Calculated properties

compound & symmetry & functional & remark & result \\
\hline
2H-MoSe$_2$ & - & r2SCAN+rVV10 with HSE06 band edges & - & p-type pinning level above the valence band edge -1.53 eV; n-type doping limit below the CBM -1.02 eV \\
Sb$_2$O$_3$ & Pccn, no. 56 & r2SCAN with HSE06 band edges & - & p-type pinning level above the valence band edge 1.24 eV; n-type doping limit below the CBM 0.93 eV \\
Cd$_2$SiAs$_4$ & Pnma, no. 62 & r2SCAN with HSE06 band edges & - & p-type pinning level above the valence band edge -0.55 eV; n-type doping limit below the CBM 0.07 eV \\
Al4Sb3As & P-43m & r2SCAN+rVV10 with HSE06 band edges & - & p-type pinning level above the valence band edge -0.45 eV; n-type doping limit below the CBM -0.44 eV \\
CuPN$_2$ & I$\bar{4}$2d, no. 122 & r2SCAN with HSE06 band edges & - & p-type pinning level above the valence band edge -1.39 eV; n-type doping limit below the CBM 2.33 eV \\
ordered CdTe$_{0.75}$S$_{0.25}$ & Pmm2, no. 25 & r2SCAN+rVV10 with HSE06 band edges & - & p-type pinning level above the valence band edge -0.22 eV; n-type doping limit below the CBM -0.51 eV \\
LaBi3Te6 & P21/m & r2SCAN+rVV10 with HSE06 band edges & - & p-type pinning level above the valence band edge 0.10 eV; n-type doping limit below the CBM 0.28 eV \\
β-Zn2P2O7 & C2/m & r2SCAN with HSE06 band edges & only lower bounds & p-type pinning level above the valence band edge 1.26 eV; n-type doping limit below the CBM 1.58 eV \\
C$_9$H$_{21}$P & P$\bar{1}$, no. 2 & r2SCAN+rVV10 with HSE06 band edges & - & p-type pinning level above the valence band edge 1.03 eV; n-type doping limit below the CBM 0.60 eV \\
2H-AgCoO2 & P63/mmc & r2SCAN with HSE06 band edges & - & p-type pinning level above the valence band edge -0.63 eV; n-type doping limit below the CBM 0.43 eV \\
Sn$_2$O(CN$_2$) & Pccn, no. 56 & r2SCAN with HSE06 band edges & - & p-type pinning level above the valence band edge 0.12 eV \\
Sr2BiV3O11 & P-1 & r2SCAN with HSE06 band edges & - & p-type pinning level above the valence band edge 1.86 eV; n-type doping limit below the CBM 0.87 eV \\